First-principles data

When the point defect Cr$_{\mathrm{W}}$ in 2H-WSe$_{2}$ [P6$_{3}$/mmc] is calculated with DD-RSH-CAM (remark: this method missed its lab check), the highest stable charge state is 0.00 e. When oxygen vacancy in amorphous Ga–Zn–O (Ga:Zn = 1:5) (E$_{F}$ at CBM, ½O$_{2}$ as reference state, 150-atom structure no. 3) is calculated with HSE06 (relaxed in HSE06) (remark: a learned potential made the glass; not checked against measurements), the formation energy of the most stable site plus percolation barrier for migration, charge +2 is 4.71 eV. When In_4/AlN(10-10) (clean surface) (most stable isomer lying flat on the surface) is calculated with r2SCAN+rVV10, the minimum In–In distance within the cluster is 3.00 Å, the d$_{min}$(N_surf) is 2.29 Å, the Bader charge transfer from the cluster to the support (positive when the cluster loses electrons) is 0.34 e, the sum of the Hirshfeld spin moments of the cluster atoms is 0.0 μ_B and the energy to detach the cluster from the support with its shape held frozen (positive if bound) is 5.83 eV. We ran optB88-vdW//r2SCAN+rVV10 on the reaction O-H* + Hf(NO3)4 → O-Hf(NO3)3* + HNO3 on amorphous WO3 with 4.1 OH per nm² (a model of tungsten's native oxide) (1.46 nm² cell) (remark: not checked against measurements; one patch of a glass that a learned potential made; the path is probably at a poor site) and found that its reaction energy with the products still adsorbed, referenced to the separated reactants is -1.23 eV, its ΔE$_{rxn}$ (separated reactants → separated products) is -1.02 eV and its E$_{des}$ of the gaseous product is 0.21 eV. When an In atom (bonded to 5 O; 3.86 Å from the defect) at an O vacancy holding two H (charge +2; as one H on metal and a hydroxyl; the missing O was bonded to 2 Ga and 1 Zn; nearest metals Ga at 1.7 Å, Zn at 1.9 Å, Ga at 2.5 Å, Ga at 3.1 Å and In at 3.5 Å) in a-In–Ga–Zn–O with cation ratio In:Ga:Zn = 1:3:2 is calculated with r²SCAN (remark: such values missed their lab check, which had only other elements; a learned potential made the glass), the ¹¹⁵In C_Q is 391 MHz and the quadrupolar asymmetry parameter η$_{Q}$ is 0.22. When the gas-phase dissociative electron attachment e⁻ + NsBu2 → CH3CH2CHNCH(CH3)CH2CH3 + CH3⁻ (parent molecule: di-sec-butylaminyl radical) is calculated with PBE0-D3(BJ)//ωB97X-D3(BJ) (remark: not checked against measurements), the thermochemical onset at 0 K is 1.00 eV. We ran LAK on r2SCAN geometries on an In atom (bonded to 5 O; 3.80 Å from the defect) at an O vacancy holding two H (charge +2; as one H on metal and a hydroxyl; the missing O was bonded to 4 In and 1 Zn; nearest metals Zn at 2.0 Å, In at 2.3 Å, In at 2.6 Å, In at 2.7 Å and In at 2.8 Å) in amorphous In-Zn-O with In:Zn = 5:1 (remark: such values missed their lab check, which had only other elements; a learned potential made the glass) and found that its ¹¹⁵In C_Q is -272 MHz. When a shorted metal-insulator-metal capacitor with NiSi$_{2}$(110) electrodes and a wurtzite AlN(0001) dielectric (8 cation layers thick, fluorite-structure NiSi$_{2}$ strained to match the film, single domain with abrupt interfaces) is calculated with r2SCAN+rVV10 (remark: not checked against measurements), the minimum principal strain of the electrode matched to the film (tensile positive) is 0.0 % and the upper principal value of the electrode's lattice-mismatch strain when fitted to the film (positive if stretched) is 2.0 %. We ran r2SCAN+rVV10 on orthorhombic antipolar ZrO$_{2}$ (space group No. 61, Pbca) containing manganese on 6.25% of its cation sites and charge-balancing oxygen vacancies on 3.12% of its O sites (fully relaxed Zr$_{30}$Mn$_{2}$O$_{62}$ supercell, one special quasi-random structure) and found that its average Bader charge per Mn atom is 1.51 e, its average Bader charge per Zr atom is 2.68 e and its average Bader charge per O atom is -1.35 e. When rock salt AlN with Zn on 12.5% of the cation sites and Ti on 12.5% of the cation sites (stress-free, one quasi-random Al36Zn6Ti6N48 cell) is calculated with LDA (remark: the same calculation in r2SCAN+rVV10 missed its lab check), the ΔE vs. wurtzite (B4) is 152.7 meV per formula unit. We ran r²SCAN on F trapped at a vacancy of Al in TiAl3 [I4/mmm] (the lowest of the inequivalent Al sites, F next to 2 Ti and 2 Al) and found that its energy quantum of the softest of the three localised fluorine vibrations with the host held fixed is 20 meV, its ħω_2 of F in the frozen host (ω$_{1}$ ≤ ω$_{2}$ ≤ ω$_{3}$) is 27 meV and its energy of the highest of the three local vibrational modes of F in a frozen host lattice is 31 meV. When the O atom (of those within 4 Å) whose 1s level changes most at an O vacancy (charge +2) in amorphous Ga-Zn-O with Ga:Zn = 2:1 is calculated with LAK ΔSCF on r2SCAN geometries (remark: not checked against measurements; a learned potential made the glass; without the cell's charged background, about 0.2 eV higher per unit of positive charge; some sites include a lasting rearrangement of the glass), the mean O 1s core-level binding-energy shift over 6 sites (relative to the O mean in the defect-free film) is 0.33 eV, the ΔBE(O 1s) relative to the O mean in the defect-free film (min of 6 sites) is 0.00 eV and the O 1s chemical shift with respect to the average O 1s binding energy in the defect-free film, highest of 6 sites is 1.10 eV. We ran r2SCAN+rVV10 on a single Al atom adsorbed on clean TiN(100) (unreacted on the surface) (remark: this method missed its lab check) and found that its −E$_{ads}$, relative to the free atom (positive for stable adsorption) is 2.85 eV. We ran B2GP-PLYP-D3(BJ)//ωB97X-D3(BJ) on e + BH$_{2}$(NCO) → H + BH(NCO)+ + 2e (dissociative ionization, gas phase) (remark: not checked against measurements) and found that its thermochemical onset at 0 K is 11.22 eV. When IrF$_{2}$* + H* → IrF* + HF* on the Si-terminated IrSi(011) surface (b < a < c) is calculated with rev-vdW-DF2 (remark: this method puts whole depositions too far uphill), the reaction energy with each species adsorbed separately is -0.39 eV. When the point defect Ru$_{\mathrm{i}}$ in monoclinic HfO$_{2}$ [P2$_{1}$/c] (M$_{tot}$ = 1 μ_B at q = +1, M$_{tot}$ = 0 μ_B at q = 0) is calculated with r²SCAN (remark: such energies were too low in their lab check), the photon energy of vertical emission on electron capture at charge +1, if radiative is 0.64 eV and the E$_{abs}$ for electron photoemission to the conduction band from q = 0 (vertical) is 2.42 eV. We ran RPBE ΔSCF on r2SCAN+rVV10 geometries on a surface Si atom (bonded to 3 Co and 3 Si, and to Ta of the adsorbate; level with the adsorbate-free surface's top heavy atom) beside intact adsorbed TaCl5 on bare CoSi2(111), ending in a Si-Co-Si trilayer (coverage 0.91 per nm²) (remark: its lab check passed, but had no case like this; at best metastable, as a reacted form is lower) and found that its BE(Si 2p3/2) relative to the Fermi edge with single-line experimental calibration is 98.78 eV and its Si 2p3/2 chemical shift referenced to the substrate's own Si 2p3/2 line is -0.71 eV. When the reaction [C4H10N]* + HfCl4 → Cl* + [C4H10N]HfCl3 at a full inhibitor layer of butylamine (bound by BuNH2 → C4H10N* + ½ H2; 6.1 per nm²), less one molecule per cell, on clean Cu(111) (A = 1.48 nm² per cell) is calculated with optB88-vdW//r2SCAN+rVV10 (remark: not checked against measurements; the top may be a constrained point on the way into the layer), the E$_{TS}$ relative to the separated reactants is 0.42 eV. When TaAl3 [I4/mmm] (D022 structure, in shear on (010) along [100], other stresses relaxed) is calculated with r²SCAN (remark: this method missed its lab check), the ideal shear strength (first maximum of the true stress) is 25.0 GPa and the normalized ideal shear strength τ$_{max}$/G is 0.168. When the acid dissociation [Hf(OH)$_{4}$(H$_{2}$O)$_{2}$] ⇌ [Hf(OH)$_{5}$(H$_{2}$O)]⁻ + H⁺ in water is calculated with LC-ωPBE-D3(BJ)/SMD//B3LYP-D4 with no outer waters and a literature proton hydration energy (remark: the same calculation in ωB97M-V/SMD missed its lab check; the method's mean absolute error on like measurements is 4.1 log units), the −log₁₀ K$_{a}$ (T = 25 °C) is 10.3. We ran LAK on r2SCAN geometries on a Ga atom (bonded to 5 O at 1.85 to 2.13 Å) in Ga$_{2}$O$_{3}$ in the amorphous phase (defect-free quenched configuration #2) (remark: such values missed their lab check; a learned potential made the glass) and found that its C_Q(⁷¹Ga) is -17.7 MHz. We ran r2SCAN+rVV10 on cation–anion co-doped tetragonal ZrO$_{2}$ (P42/nmc) with La on 6.25% of cation sites and F on 3.12% of anion sites (fully relaxed Zr$_{30}$La$_{2}$O$_{62}$F$_{2}$ supercell, one special quasi-random structure) and found that its V per cation is 34.43 Å^3. We ran ωB97M-V//PBE0-D3(BJ) on the gas-phase reaction Ir(Me-amd)(C2H4)2 + NH3 → Ir(NH2)(C2H4)2 + HMe-amd (Me-amd: N,N'-dimethylacetamidinato) (remark: not checked against measurements) and found that its ΔH(298 K) of reaction is 140.8 kJ mol⁻¹, its ΔG (298 K, 1 bar) is 130 kJ mol⁻¹, its ΔG (500 K, 1 bar) is 120 kJ mol⁻¹ and its ΔG (700 K, 1 bar) is 110 kJ mol⁻¹. We ran a collision-limit estimate on CCSD(T)//PBE0-D3(BJ) on the gas-phase reaction SH2 → SH + H (remark: not checked against measurements) and found that its upper bound on log10(k∞/s⁻¹) at 200 °C is -25.6, its upper bound on log10(k∞/s⁻¹) at 300 °C is -18.3 and its upper bound on log10(k∞/s⁻¹) at 400 °C is -13.1.